First-principles data

With PBE linear response, Monte Carlo, we obtain for CrSeI (P42/mmc) (transition: Curie) a Curie temperature from linear response of 227 K.